formula & symmetry & method & result \\
\hline
ZrVTe$_4$ & No. 62 & r2SCAN+rVV10 & mean atomic volume 28.1 Å3/atom \\
SrCu$_3$O$_4$ & No. 47 & r2SCAN+U & magnetic moment 0.00 Bohr magnetons per atom \\